| Compound | System | Theory | Remark | Transition-state energy relative to the separated reactants [eV] | Reverse activation barrier measured from the adsorbed final state [eV] | Overall barrier height, largest energy difference between any state and a later, higher one, counting desorption [eV] |
|---|---|---|---|---|---|---|
| α-cristobalite SiO2(101) with 4.9 single silanols per nm² | reaction O-SiH(NMe2)2* + OH → O-Si(NMe2)2(OH)* + H (ligand's substitution by a radical; following O-H* + SiH(NMe2)3 → O-SiH(NMe2)2* + HNMe2; the grafted Si is bonded to one O of the surface), 1.63 nm² cell | r²SCAN+rVV10 | not checked against measurements; a higher saddle may lie on the way; depends on whether the radical takes a hydrogen bond | -1.76 | 0.04 | 0.19 |